Simulation summary

HfW2O8 [P213] was studied in r²SCAN, where its closest W–O contact distance equals 1.71 Å and its closest Hf–O contact distance equals 2.04 Å.

YAgW2O8 [C2/m] was studied in r²SCAN, where its closest W–O contact distance equals 1.77 Å, its closest Y–O contact distance equals 2.29 Å and its closest Ag–O contact distance equals 2.32 Å.